Crystal, Space group, Case, Theory, Remark, Result
amorphous HfAl2O5, -, one triplet O2 molecule, r2SCAN+rVV10, "not checked against measurements; a learned potential made the glass; the search can miss sites where the gas takes an electron or reacts; for the intact gas, which may also react with the glass; in some cells the gas is partly an ion, which semilocal DFT favours, or the barrier is only a lower bound for its path, or a lower path may be missing, or some of the gas's spin passes to the glass, or one of the path's saddles is unconfirmed, so the barrier may be too low, or what the saddle joins is unconfirmed, or the top is approximate, as no saddle converged, or another electronic state may be lower", "activation energy for permeation, from the gas phase to the top of the easiest path through the glass (median of 5 cells) 3.46 eV; ZPVE-corrected permeation energy barrier (top of the easiest percolation path through the glass, free gas taken as zero, median over 5 cells) 3.51 eV; 5-cell median of the bottleneck energy on the easiest diffusion path through the glass, relative to the most stable site 2.84 eV; ZPE-corrected diffusion barrier (highest point on the lowest-barrier path through the glass, relative to the most stable site, median of 5 cells) 2.85 eV"
magnesium monoxide (MgO), Fm3̄m, "hydrogen interstitial paired with a boron substitutional on magnesium, charge +1, spin 1/2, about Cs symmetry, nucleus: O with 5 Mg at 1.99 to 2.07 Å, 2.79 Å from the atom with the most spin, mean of 2 alike", r2SCAN on HSE06 geometries, this charge is never the stable one; in a test radical the isotropic part was over 25% off the all-electron value, isotropic ¹⁷O hyperfine constant A_iso -21.3 MHz; anisotropic ¹⁷O hyperfine coupling constant b (A∥ = a + 2b) -4.66 MHz
non-crystalline Ga-Zn oxide of metal composition Ga:Zn = 5:1, -, "O atom (bonded to 2 Ga and 1 Zn; 1.67 Å from the defect) at interstitial H (charge -1; as a hydroxyl; nearest metals Ga at 2.4 Å, Ga at 2.6 Å, Zn at 2.6 Å, Ga at 2.7 Å and Zn at 2.9 Å)", DFT (r2SCAN), "such values missed their lab check; a learned potential made the glass; metals trap two of the electrons; includes a lasting rearrangement of the glass; the sign means little, as η is near 1", electric quadrupole coupling constant C_Q of the O-17 nucleus 3.76 MHz; electric field gradient asymmetry parameter 0.99
non-crystalline In-Ga oxide of metal composition In:Ga = 1:5, -, "Ga atom (with a share of the trapped electrons; neighbours O at 1.89, 1.95 and 1.97 Å; nearest metal Ga at 2.52 Å; 1.97 Å from the defect) at an O vacancy holding one H (charge -1; as H on metal; the missing O was bonded to 1 In and 2 Ga; nearest metals Ga at 1.3 Å, Ga at 2.0 Å, In at 2.2 Å, Ga at 3.5 Å and Ga at 3.6 Å)", DFT (r2SCAN), "such values missed their lab check; a learned potential made the glass; metals trap two of the electrons, and in HSE06 such forms are almost never as stable as charge +1; the sign means little, as η is near 1", NQCC C_Q for Ga-71 -29.3 MHz; electric field gradient asymmetry parameter 0.94